{"compound": "Ba7SiN6", "space_group": "Pbcn, no. 60", "method": "r²SCAN", "average volume of barium atoms by Bader partitioning [Å3]": 26.0, "average volume of silicon atoms by Bader partitioning [Å3]": 3.9, "average volume of nitrogen atoms by Bader partitioning [Å3]": 19.3}
{"compound": "Tl2MnSnTe4", "space_group": "I-42m, no. 121", "method": "r2SCAN+rVV10", "average volume of thallium atoms by Bader partitioning [Å3]": 29.2, "average volume of manganese atoms by Bader partitioning [Å3]": 16.4, "average volume of tin atoms by Bader partitioning [Å3]": 23.5, "average volume of tellurium atoms by Bader partitioning [Å3]": 39.6}
{"compound": "KTl2CdCl5", "space_group": "Immm, no. 71", "method": "r2SCAN+rVV10", "average volume of potassium atoms by Bader partitioning [Å3]": 24.8, "average volume of thallium atoms by Bader partitioning [Å3]": 32.5, "average volume of cadmium atoms by Bader partitioning [Å3]": 14.9, "average volume of chlorine atoms by Bader partitioning [Å3]": 32.2}
{"compound": "CaGdPt2", "space_group": "P4/mmm, no. 123", "method": "r²SCAN", "average volume of calcium atoms by Bader partitioning [Å3]": 13.1, "average volume of gadolinium atoms by Bader partitioning [Å3]": 15.9, "average volume of platinum atoms by Bader partitioning [Å3]": 28.4}
{"compound": "C14H8Cu2N6O", "space_group": "C2/c, no. 15", "method": "r2SCAN+rVV10", "average volume of copper atoms by Bader partitioning [Å3]": 15.6, "average volume of carbon atoms by Bader partitioning [Å3]": 9.8, "average volume of oxygen atoms by Bader partitioning [Å3]": 13.3, "average volume of nitrogen atoms by Bader partitioning [Å3]": 15.2, "average volume of hydrogen atoms by Bader partitioning [Å3]": 6.3}
{"compound": "RbNa5Be8O11", "space_group": "P-1", "method": "r²SCAN", "average volume of rubidium atoms by Bader partitioning [Å3]": 23.1, "average volume of sodium atoms by Bader partitioning [Å3]": 8.7, "average volume of beryllium atoms by Bader partitioning [Å3]": 1.5, "average volume of oxygen atoms by Bader partitioning [Å3]": 17.3}
{"compound": "Cs2Hg3Br8", "space_group": "C2/m", "method": "r2SCAN+rVV10", "average volume of cesium atoms by Bader partitioning [Å3]": 38.2, "average volume of mercury atoms by Bader partitioning [Å3]": 25.3, "average volume of bromine atoms by Bader partitioning [Å3]": 39.6}
{"compound": "Ca4ZnIn2", "space_group": "R-3m, no. 166", "method": "r²SCAN", "average volume of calcium atoms by Bader partitioning [Å3]": 17.5, "average volume of zinc atoms by Bader partitioning [Å3]": 32.0, "average volume of indium atoms by Bader partitioning [Å3]": 57.5}